First-principles data

| Formula | Case | Theory | Remark | Decadic logarithm of the rate coefficient in s⁻¹ for reaction out of the adsorbed state at 250 °C |
|---|---|---|---|---|
| a-MoO$_{3}$ surface (4.1 OH nm⁻²) representing the native oxide of molybdenum | reaction O-[C4H12NSi]* + Hf(NMe2)4 → O-Hf(NMe2)3* + [C4H12NSi]NMe2 (Hf(NMe2)4 = tetrakis(dimethylamido)hafnium) at a full inhibitor layer of bis(dimethylamino)dimethylsilane (bound by SiMe2(NMe2)2 + H* → SiC4H12N* + C2H7N; 2.0 per nm²), less one molecule per cell,, surface cell area 1.46 nm², p = 10 Pa | transition-state theory on rev-vdW-DF2//r2SCAN+rVV10 | not checked against measurements; a structure isn't fully relaxed; from a constrained structure, not a true saddle; its electronic state is in doubt; may be too low, as electrons probably enter the slab's coarsely sampled conduction band; one patch of a glass that a learned potential made; with estimated vibrations | -5.1 |